outward hopping of atomic H at the Rh(100) facet (least tightly bound of 6 adsorbed H per cell (10.4 per nm²), returning to its most stable surface site from its most stable site up to 2.15 Å below, with the others kept on the surface) was studied in BEEF-vdW on rescaled rev-vdW-DF2 geometries (remark: not checked against measurements; the saddle leads to a state with another adatom moved; not the effective barrier, as the route passes a lower minimum that would trap the atom), where its saddle-point energy relative to the initial site, ZPE not included equals 0.16 eV.

bulkward diffusion of B at ε-TaN(10$\bar{1}$1) (N termination) (B coverage 1.2 atoms/nm², from the most stable surface site to the most stable subsurface site up to 2.15 Å deep) was studied in rev-vdW-DF2 (remark: not checked against measurements; a lower route may have been missed; the saddle leads to a state with a displaced host atom; not the effective barrier, as the route passes a lower minimum that would trap the atom), where its saddle-point energy relative to the initial site, ZPE not included equals 2.57 eV.

outward hopping of atomic O at the Ir(111) facet (1.7 × 10¹⁴ O atoms/cm², migration from the most favorable site 2.15–4.3 Å deep to the most favorable one no deeper than 2.15 Å) was studied in RPBE on rescaled rev-vdW-DF2 geometries (remark: not checked against measurements; magnetic, but relaxed without spin; the saddle leads to a state with a displaced host atom; not the effective barrier, as the route passes a lower minimum that would trap the atom), where its saddle-point energy relative to the initial site, ZPE not included equals 1.87 eV.

Within RPBE on rescaled rev-vdW-DF2 geometries, outward Cl transport at the C49-TiSi$_2$(021) surface terminated by Si (axes a < c < b, 1.2 Cl atoms/nm², from its most stable site 2.37 to 4.73 Å deep to that up to 2.37 Å deep) (remark: not checked against measurements; the real surface would probably be partly covered by its own adatoms; metastable, as a structure with a displaced host atom lies over 1 eV lower; the saddle leads to a state with a displaced host atom; not the effective barrier, as the route passes a lower minimum that would trap the atom) is found to have a saddle-point energy relative to the initial site, ZPE not included of 0.69 eV.

inward hopping of H at the Mo (110) facet (H overlayer of areal density 10.7 nm⁻² (6 atoms per cell), most weakly held atom penetrating from its optimal site no more than 2.15 Å beneath the surface to its optimal site 2.15 to 4.3 Å beneath it, remainder left adsorbed) was studied in rev-vdW-DF2 (remark: not checked against measurements; not the effective barrier, as the route passes a lower minimum that would trap the atom), where its saddle-point energy relative to the initial site, ZPE not included equals 0.51 eV.

inward hopping of F atoms at the NiSi(111) surface with Ni/Si termination (b<a<c axes, the most weakly bound of 8 adsorbed F atoms per cell (10.4 atoms/nm²), the others staying on the surface, from the minimum-energy site in the 0–2.15 Å depth range to the minimum-energy site in the 2.15–4.3 Å depth range) was studied in r2SCAN+rVV10 on rescaled rev-vdW-DF2 geometries (remark: not checked against measurements; metastable, as a structure with another adatom moved lies lower; the saddle leads to a state with a displaced host atom; not the effective barrier, as the route passes a lower minimum that would trap the atom), where its saddle-point energy relative to the initial site, ZPE not included equals 0.31 eV.

outward hopping of atomic Si at the Nb(110) facet (1.6 Si atoms/nm², from the most stable site 2.15–4.3 Å below the surface to the most stable surface site) was studied in BEEF-vdW on rescaled rev-vdW-DF2 geometries (remark: not checked against measurements; metastable, as a structure with a displaced host atom lies lower; a lower route may have been missed; the saddle leads to a state with a displaced host atom; not the effective barrier, as the route passes a lower minimum that would trap the atom), where its saddle-point energy relative to the initial site, ZPE not included equals 1.19 eV.

out-diffusion of F toward the Al-terminated γ-TiAl(110) surface (indices of the four-atom cell, the most weakly bound atom of an adsorbed layer of 10.2 F atoms/nm² (7 per cell), with the others left on the surface, from its most stable site up to 2.15 Å deep to that on the surface) was studied in rev-vdW-DF2 (remark: not checked against measurements; metastable, as a structure with another adatom moved lies lower; a lower route may have been missed; not the effective barrier, as the route passes a lower minimum that would trap the atom), where its saddle-point energy relative to the initial site, ZPE not included equals 0.07 eV.